Computed values

crystal & symmetry & theory & remark & formation enthalpy [eV per atom] \\
\hline
orthorhombic Ag$_2$SiSSe$_2$ & Cmc2$_1$ & mBEEF & doubtful: it includes the strain energy of another functional's geometry & -0.33 \\